Calculated properties

Compound; Space group; Case; Method; Result
SbB₃S₆; R3; -; DFT-HSE06; computed direct band gap 3.28 eV
CrBF₅; C2; -; r2SCAN+U; computed direct band gap 2.45 eV
SrSi₂O₅; Pmn2₁; -; DFT-HSE06; computed direct band gap 6.72 eV
TaPbO₄; P2/c; -; r2SCAN+rVV10; computed direct band gap 1.63 eV
ordered Cs₀.₅Na₀.₅O; Pmmn; -; DFT-r2SCAN; computed direct band gap 2.48 eV
ZnEu₂H₄Br₂; C2; -; DFT-r2SCAN; computed direct band gap 1.16 eV
Mn₃Br₂Cl₅; P1̄; -; r2SCAN+rVV10; computed direct band gap 0.38 eV
Na2Zr2O5; C2/c; -; DFT-r2SCAN; computed direct band gap 4.45 eV
Sr2NiIrO6; R-3; -; DFT-r2SCAN; computed direct band gap 0.87 eV
trirutile TiLi₂F₆; -; -; DFT-r2SCAN; computed direct band gap 5.11 eV
ZrSnSeS2; Pnma; -; DFT-HSE06; computed direct band gap 1.24 eV
Cs3RbBiH; Cmc21; -; DFT-HSE06; computed direct band gap 1.29 eV
Bi4SnTe7; P-3m1; -; DFT-HSE06; computed direct band gap 0.68 eV
PtS2Br6; P-1; -; DFT-HSE06; computed direct band gap 2.35 eV
MgBeB₄H₁₆; P4̄; -; DFT-r2SCAN; computed direct band gap 6.30 eV
TlBI₄; I4̄2m; -; DFT-HSE06; computed direct band gap 3.47 eV
CoSrF₅; C2/c; -; r2SCAN+U; computed direct band gap 2.69 eV
Cs2MgI2Cl4; P4/mmm; -; DFT-HSE06; computed direct band gap 3.05 eV
LuLi₃Sb₂; P3̄m1; -; DFT-HSE06; computed direct band gap 1.45 eV
MgB2O4; C2/c; -; DFT-HSE06; computed direct band gap 7.48 eV
alpha-NaFeO2-type HfSrN₂; -; -; r2SCANh; "computed direct band gap 1.83 eV; computed band gap including spin-orbit coupling 1.15 eV; volumetric mass density 8.58 g/cm³; energy relative to competing phases 14 meV atom⁻¹"
CrLiF₄; I4₁md; -; DFT-PBE; computed direct band gap 1.76 eV
CsHg2Cl3; P4/mmm; -; DFT-HSE06; computed direct band gap 1.95 eV
Ga₂Na₂Se₃; C2/m; -; DFT-HSE06; computed direct band gap 2.13 eV
ReFeF₇; P1; -; r2SCAN+U; computed direct band gap 1.41 eV
vacancy-ordered double perovskite PtRb₂Br₆; -; -; HSEsol; "computed direct band gap 2.26 eV; computed band gap including spin-orbit coupling 2.18 eV; volumetric mass density 4.98 g/cm³; energy relative to competing phases -123 meV atom⁻¹"
YLuO₂I₂; Pmma; -; HSE06+D3; "computed direct band gap 4.44 eV; volumetric mass density 6.90 g/cm³"
tetragonal MnLiO₂; -; -; DFT-r2SCAN; computed direct band gap 1.60 eV
TaYbSr₂O₆; P2₁/c; -; DFT-r2SCAN; computed direct band gap 1.06 eV
Tl6Mo2O9; Fm-3m; no spin; DFT-r2SCAN; computed direct band gap 1.95 eV
FeB₂O₄; Pc; -; r2SCAN+U; computed direct band gap 3.49 eV
MnTcO3; R32; -; DFT-HSE06; "computed direct band gap 2.67 eV; volumetric mass density 5.96 g/cm³"